Simulation summary

r²SCAN+U gives monoclinic Fr1 Mn1 O8 Se2 (#12) a shortest Se–O bond length of 1.62 angstrom, a shortest Mn–O bond length of 1.95 angstrom and a shortest Fr–O bond length of 3.23 angstrom.
r²SCAN+rVV10 predicts that monoclinic Te1 Y3 Zn1 (#12) has a first-neighbor distance r(Zn–Zn) of 2.57 angstrom, a shortest Y–Zn bond length of 2.98 angstrom, a first-neighbor distance r(Y–Y) of 3.04 angstrom and a shortest Y–Te bond length of 3.08 angstrom.
DFT-r2SCAN predicts that monoclinic Mg1 Mn1 O8 Pa2 (#5) has a shortest Mn–O bond length of 1.88 angstrom, a shortest Mg–O bond length of 2.02 angstrom and a shortest Pa–O bond length of 2.11 angstrom.
DFT-r2SCAN gives tetragonal La4 Rh1 (#141) a shortest La–Rh bond length of 2.74 angstrom.
DFT-r2SCAN gives monoclinic F8 K2 Pb1 Sr1 (#10) a shortest Pb–F bond length of 2.12 angstrom, a shortest Sr–F bond length of 2.42 angstrom and a shortest K–F bond length of 2.58 angstrom.
r²SCAN+rVV10 predicts that monoclinic Fe1 Pd2 Se6 (#12) has a shortest Fe–Se bond length of 2.42 angstrom and a shortest Pd–Se bond length of 2.50 angstrom.
DFT-r2SCAN predicts that orthorhombic Ba10 O20 Ru4 Ti1 (#42) has a shortest Ti–O bond length of 1.92 angstrom, a shortest Ru–O bond length of 2.00 angstrom and a shortest Ba–O bond length of 2.70 angstrom.
r²SCAN+rVV10 gives monoclinic Al1 Ga1 Se2 Te2 Zn1 (#5) a shortest Al–Se bond length of 2.42 angstrom, a shortest Ga–Se bond length of 2.44 angstrom, a shortest Zn–Se bond length of 2.49 angstrom and a shortest Ga–Te bond length of 2.60 angstrom.